Computed values

1. a free-standing (010) film of 6 cation layers cut from polar orthorhombic (Pmn21) HfO2, indexed on a 3.4 × 5.1 × 3.8 Å cell, bare: r2SCAN+rVV10 (remark: not checked against measurements) surface excess stress parallel to the cell edge of length 5.09 Å (positive values indicate tension) 2.32 N/m, τ_⊥ (surface stress normal to the 5.09 Å cell edge, tension positive) 2.86 N/m, absolute in-plane shear surface stress parallel to the 5.09 Å cell edge 2.50 N/m